[harmonic transition-state theory on rev-vdW-DF2] Ru–acac bond cleavage on Ru(10-11) (Ru(acac)(CO)* → Ru(CO)* + acac*), acac: acetylacetonate (remark: this method missed its lab check on barriers; the barrier may be too low, as DFT didn't follow the whole path): log10(kf/s⁻¹) at 200 °C = 3.9, log10(kf/s⁻¹) at 300 °C = 5.6, log10(kf/s⁻¹) at 400 °C = 6.7, 300 °C reverse rate constant per site at unit coverages, log10(k/s⁻¹) = 4.6
[harmonic transition-state theory on optB88-vdW//rev-vdW-DF2] reaction Rh(cod)(Cp)* → Rh(cyclo[CCHCHCHCH])(cod)* + H* on Rh(111) precovered with 5.7 NH per nm², 1.57 nm² cell, cod: 1,5-cyclooctadiene (remark: the same calculation in rev-vdW-DF2 missed its lab check on clean surfaces' barriers; may be too fast, as any rise to the separated fragments isn't counted): log10(kf/s⁻¹) at 200 °C = 4.3, log10(kf/s⁻¹) at 300 °C = 5.7, log10(kf/s⁻¹) at 400 °C = 6.8
[harmonic transition-state theory on rev-vdW-DF2] cyclo[C(CH2CH3)(O)CHCHCHCHCH]* + O* → cyclo[C(CH2CH3)(O)CCHCHCHCH]* + OH* on Mo(321) (remark: this method missed its lab check on barriers): lg(kf/s⁻¹) at 200 °C, site-normalised, unit coverages = -2.3, lg(kf/s⁻¹) at 300 °C, site-normalised, unit coverages = 0.4, lg(kf/s⁻¹) at 400 °C, site-normalised, unit coverages = 2.2, 300 °C reverse rate constant per site at unit coverages, log10(k/s⁻¹) = 4.6
[harmonic transition-state theory on RPBE//rev-vdW-DF2] surface reaction Ta(NH3)F2* → TaF2* + NH3* on the N termination of ε-phase TaN(10-11) (remark: the barrier may be too low, as DFT didn't follow the whole path): log10(kf/s⁻¹) at 200 °C = 7.7, log10(kf/s⁻¹) at 300 °C = 8.6, log10(kf/s⁻¹) at 400 °C = 9.2, 300 °C reverse rate constant per site at unit coverages, log10(k/s⁻¹) = 4.1
[harmonic transition-state theory on RPBE//rev-vdW-DF2] *CH3CHCH2 → *CH2CHCH2 + *H on the Al/Ni-terminated NiAl(110) facet (remark: the reactant is unbound in this method, so this means little): log10(kf/s⁻¹) at 200 °C = 2.5, log10(kf/s⁻¹) at 300 °C = 4.4, log10(kf/s⁻¹) at 400 °C = 5.7
[harmonic transition-state theory on rev-vdW-DF2] the reaction CHCHCHC(C)C* → CHCHCH* + CCC* on Ni/Si-terminated NiSi(111) (remark: this method missed its lab check on barriers): log10(kf/s⁻¹) at 200 °C = 4.4, log10(kf/s⁻¹) at 300 °C = 6.0, log10(kf/s⁻¹) at 400 °C = 7.1, 300 °C reverse rate constant per site at unit coverages, log10(k/s⁻¹) = 0.7
[harmonic transition-state theory on RPBE//rev-vdW-DF2] CHC(C)O* fragmentation step giving CCO* + CH* on an Ir(211) slab: log10(kf/s⁻¹) at 200 °C = 4.3, log10(kf/s⁻¹) at 300 °C = 5.9, log10(kf/s⁻¹) at 400 °C = 7.1, 300 °C reverse rate constant per site at unit coverages, log10(k/s⁻¹) = 5.0